Computed values

Compound, Space group, System, Theory, Frequency of the lowest Γ-point optical mode (negative values denote imaginary frequencies) [cm-1]
MnCoPtNi, "Pmmm, orthorhombic", -0.75% biaxial strain in the (001) plane, MACE-MPA-0 (machine-learned potential), 146.1
Y4FeRuNi2, "I4/mmm, tetragonal", "-2.25% biaxial strain in the (110) plane, other dimensions held", r2SCAN, 90.35
IrSnSe4, "C2/m, monoclinic", -0.8% biaxial strain in the (100) plane, rVV10, 57.35
ordered Zr2.5Ti0.5Sn, "I4/mmm, tetragonal", +1.5% shear strain between [001] and [110], PET-OMat-S (machine-learned potential), 59.77